Calculated properties

MnNiN2 in I-42d, No. 122 by PBEsol (remark: without LO-TO splitting) → highest zone-center phonon 703 cm-1
CdHg2S3 in I-4m2, No. 119 by HSE06 → theoretical widest gap near the Fermi level 0.908 eV, theoretical gap between filled and empty levels 0.908 eV
La3CuAl3Si2 in P31m, neutral Cu interstitial, 27-atom cell, from the pure elements by PET-MAD-S 1.6 (machine-learned potential) → formation energy 1.3 eV
lithium azide (LiN3) in C2/m, (010) surface, 9.9 Å film by HSE06 → mean distance to the nearest neighbour 1.408 Å, distance between the film's outermost nuclei 8.422 Å, shortest distance between two atoms 1.162 Å
CaZn2 in P63/mmc, No. 194, Mg_Zn center (6-fold site), 1 of 24 replaced by GAM → density of states within about 0.4 eV of the Fermi level 0.518 states/eV per atom
Cd6S5Se in C222, No. 21, V_Cd (q = 0) center (next to 4 S), relative to the pure elements, supercell of 24 atoms by PET-OMat-S (machine-learned potential) → formation energy 3.9 eV
CuCoNiO4 in Imma, No. 74, Ni_Co (q = 0) center, relative to the pure elements, supercell of 28 atoms by r2SCAN+rVV10 (remark: doubtful: it includes the strain energy of another functional's geometry) → formation energy 0.6 eV
LaCuO3 in R-3c, No. 167 by PBEsol+DMFT → largest lasting moment of a d shell in the paramagnet 0.107 μB, largest instantaneous moment of a d shell 0.941 μB
AuCuIn(100) surface in I4mm, No. 107, 8.5 Å slab by optB88-vdW → work function 4.3 eV
CrAu8Ag2(010) surface in P-1, No. 2, 9.8 Å slab by HISS (remark: not the ground state; doubtful: it includes the strain energy of another functional's geometry) → surface energy 1.1 J/m2
Zn2In3, (100) film, about 11 Å thick, with Al for the outermost In by LDA → work function 4.4 eV
PtCu5Zn6(001) surface in Immm, No. 71, 17.2 Å slab by r²SCAN → work function 4.7 eV
Ta3WCo8 in P3m1, No. 156, Hf_Ta center (next to 12 Co, 1 Ta and 3 W), 1 of 9 replaced by r2SCAN+SOC → density of states within about 0.4 eV of the Fermi level 1.358 states/eV per atom
AgGa6Sn in P4/mmm, No. 123, Au_Ag center, 1 of 4 replaced by LDA → density of states within about 0.4 eV of the Fermi level 0.372 states/eV per atom
BaSrCaTcO6 in I-4, No. 82 by PBEsol+DMFT → theoretical band gap 0.0 eV
PtTeCl2 in P-1, No. 2 by rev-vdW-DF2 → shear modulus (Hill average) 15.23 GPa, Young's modulus (Hill average) 38.56 GPa, Poisson's ratio (Hill average) 0.266
WZnAl2(100) surface in I-4m2, No. 119, 9.2 Å slab by PBEsol → work function 4.5 eV
V7Ru in Im-3m, No. 229, v_Ru (q = 0) center, supercell size: 32 atoms, chemical potential limit: Ru-rich by SCAN (remark: doubtful: it includes the strain energy of another functional's geometry) → formation energy 4.8 eV
Cs2Cd2OSe2 in C2/m by r²SCAN → theoretical widest gap near the Fermi level 2.012 eV, theoretical gap between filled and empty levels 2.012 eV
MoIr2Rh in Cmcm, No. 63, Mn_Rh center, 1 of 8 replaced by TM (remark: doubtful: it includes the strain energy of another functional's geometry) → substitution energy 0.0 eV
NaBa4B3N6 in Im-3m, No. 229, Na_Ba (q = 0) center, relative to the pure elements, supercell of 28 atoms by HSE06 (remark: doubtful: it includes the strain energy of another functional's geometry) → formation energy 3.8 eV
Fe2PdNi6, (001) surface slab, ~7 Å thick, indexed on the ordered crystal's axes, outermost Ni replaced by Co by PBEsol → mean distance to the nearest neighbour 2.374 Å, height between the outermost atoms 6.073 Å, distance from a replaced site to the nearest atom of the rest of the film 2.325 Å
NiCu2 in P-3m1, No. 164, B_i (q = 0) center, simulation box of 27 atoms by v2-sregTM → density of states within about 0.4 eV of the Fermi level 0.594 states/eV per atom
PdAu3 in Pmm2, No. 25, O_i (q = 0) center, simulation box of 32 atoms by PBEsol → density of states within about 0.4 eV of the Fermi level 0.412 states/eV per atom
Ru3RhCo3 in R3m, No. 160 by PBEsol → magnetic moment 0.5 μB/atom
SrAu2AlSn in P4/nmm by r²SCAN → volume 23 Å³/atom
Ga6P2As3Sb in Pmm2, No. 25, Cd_Ga center (site 1 of 4), 1 of 12 replaced by HSE06 (remark: doubtful: it includes the strain energy of another functional's geometry) → substitution energy 1.4 eV
MgZrAg, (110) surface slab, with a thickness of about 12 Å, orientation given in the ordered crystal's own axes by PBEsol → density of states within about 0.2 eV of the Fermi level 0.772 states/eV per atom
Mg3Cd3Se4Te2 in P1, No. 1, V_Cd (q = 0) center (site 2 of 3), simulation box of 24 atoms by vdW-DF2 (remark: doubtful: the moment doesn't fit the electron count, so bands are partly filled on this k-mesh) → net spin moment of the cell 1.229 μB, largest spin moment on one atom 0.293 μB
SrPo(001) surface in Fm-3m, No. 225, 13.5 Å slab by LDA → electron affinity 3.3 eV
ZrSnSe4 in I-4, No. 82, Sb_Sn center, 1 of 5 replaced by PBEsol (remark: doubtful: the moment doesn't fit the electron count, so bands are partly filled on this k-mesh) → net spin moment of the cell 0.704 μB, largest spin moment on one atom 0.063 μB
Cr2FeAl(110) surface in F-43m, No. 216, 4.0 Å slab by SevenNet-0 (machine-learned potential) → surface energy 2.3 J/m2